Calculated properties

(110) Al2Cu4Sr3 surface in C2/m, monoclinic, 12.0 Å thick layer by r²SCAN → density of states within about 0.2 eV of the Fermi level 0.615 states/eV per atom